Computed values

Cu$_{4}$BaAs$_{2}$ [No. 65], -1.2% (100) biaxial strain / PBEsol / lowest zone-center optical phonon frequency (negative if imaginary): 23.21 1/cm
CaSrSb$_{2}$O$_{4}$Cl$_{2}$ [No. 38] / LDA / lowest zone-center optical phonon frequency (negative if imaginary): 100.0 1/cm
Ga$_{2}$Pd$_{4}$ZrSc [No. 187] / HSE06 / calculated E$_{g}$: 0.00 eV
RbMg$_{4}$P$_{2}$Bi [No. 123] / r2SCAN / lowest zone-center optical phonon frequency (negative if imaginary): 24.40 1/cm / isotropic average of the lattice thermal conductivity tensor at 300 K: 1.457 W/m-K / phonon thermal conductivity perpendicular to the c-axis at 300 K: 1.992 W/m-K / c-axis lattice thermal conductivity at 300 K: 0.386 W/m-K / average κ$_{L}$ at 300 K (isotopically pure): 1.500 W/m-K
PbSi$_{5}$C$_{2}$ [No. 38] / PBEsol / density of electronic states g(E) within roughly 0.2 eV on either side of the Fermi level: 0.208 states/eV per atom
AlCu$_{2}$La [No. 194] / LDA (VWN) / density of electronic states g(E) within roughly 0.2 eV on either side of the Fermi level: 0.858 states/eV per atom
CuGeP2 [I-42d], +2% biaxial strain in the (001) plane / HSE12 (remark: without LO-TO splitting) / top zone-centre optical mode: 370 1/cm
Ga$_{7}$Au [No. 225] / r2SCAN / cell volume per atom: 17.6 Å^3/atom
Cd$_{3}$LiRbO$_{4}$ [No. 8] / MACE-MPA-0 (machine-learned potential) / formation energy per atom: -1.33 eV/atom
Ti2Mo2C3 [C2/m], +2.25% biaxial strain in the (001) plane, other dimensions held / r2SCAN / density of electronic states g(E) within roughly 0.2 eV on either side of the Fermi level: 0.402 states/eV per atom / strain-induced change in total energy: 18.91 meV/atom / mean in-plane stress (negative in compression): 11.12 GPa
Sr$_{3}$CaS$_{4}$ [No. 123], under biaxial strain of +3% in the (100) plane, other dimensions fixed / HSE06 / calculated direct band gap: 3.488 eV
BiAgSr [No. 186], keeping the CaAgBi lattice / LDA / lowest zone-center optical phonon frequency (negative if imaginary): 71.57 1/cm
Zn$_{3}$VNb$_{2}$Ti$_{6}$ [No. 65], +2.4% (001) biaxial strain / r2SCAN / distance from V to its farthest first-shell neighbor: 3.279 Å / strain along the (001) plane normal: -3.085 %
Fe$_{2}$CaAs$_{2}$ [No. 164] / r2SCAN (remark: not the ground state) / magnetization M: 1.23 μB/atom
VNb$_{2}$TaN$_{4}$ [No. 156] / RPA@r2SCAN / formation energy per atom: -1.19 eV/atom
Zr$_{3}$Zn$_{2}$O$_{8}$ [No. 12] / PBE0 / lowest zone-center optical phonon frequency (negative if imaginary): 81.24 1/cm
Ru$_{2}$As$_{3}$Bi [No. 6] / HSE06 / cell volume per atom: 18.2 Å^3/atom
SnZrSeTe$_{3}$ [No. 156] / v2-sregTM / density of electronic states g(E) within roughly 0.2 eV on either side of the Fermi level: 0.562 states/eV per atom
TaZrHf$_{2}$N$_{4}$ [No. 156] / LDA (remark: doubtful: it includes the strain energy of another functional's geometry) / formation energy per atom: -2.19 eV/atom
In$_{2}$PSb [No. 8] / vdW-DF-cx / formation energy per atom: -0.09 eV/atom
RbAu2PTe4 [I222] / PBEsol / calculated E$_{g}$: 0.00 eV
MoNa$_{2}$O$_{2}$Se$_{2}$ [No. 15] / HSE06 (remark: doubtful: it relaxed to a cell whose proportions differ from the given one's by over 8%) / calculated E$_{g}$: 2.42 eV
HfSi$_{2}$C$_{3}$ [No. 156] / HISS / calculated E$_{g}$: 1.90 eV
Ga$_{4}$PN$_{2}$Sb [No. 6] / r2SCAN / lowest zone-center optical phonon frequency (negative if imaginary): 67.90 1/cm
In$_{4}$Ba$_{3}$O$_{9}$ [No. 148], keeping the Ba$_{3}$Sc$_{4}$O$_{9}$ lattice / HSE06 / calculated direct band gap: 3.503 eV
GaAl$_{2}$Pt$_{9}$ [No. 164] / HSE06 / calculated E$_{g}$: 0.00 eV
CoCrN2 [P63mc], on the lattice of CoMoN2 / MS-PBEl / density of electronic states g(E) within roughly 0.2 eV on either side of the Fermi level: 0.350 states/eV per atom / spin polarization ratio near the Fermi energy: -26.80 % / largest atomic spin magnetic moment: 2.244 μ_B
Ru$_{2}$CaP$_{2}$ [No. 139] / r2SCAN / formation energy per atom: -1.03 eV/atom
Ta$_{3}$Te$_{4}$ [No. 176] / PBEsol (remark: without LO-TO splitting) / top zone-centre optical mode: 207 1/cm
CuRh$_{2}$Hf [No. 123] / RPA@PBEsol (remark: doubtful: it includes the strain energy of another functional's geometry) / formation energy per atom: -0.67 eV/atom
MgLaNi2P2 [P-3m1] / r2SCAN / lattice parameter a: 3.973 Å / c lattice constant: 7.026 Å / volumetric mass density: 5.921 g/cm^3 / mean NN distance: 2.482 Å / minimum first-shell distance around La: 3.049 Å / distance from La to its farthest first-shell neighbor: 3.513 Å
LiNaRb$_{2}$Te$_{2}$ [No. 115] / HSE06 / calculated E$_{g}$: 3.04 eV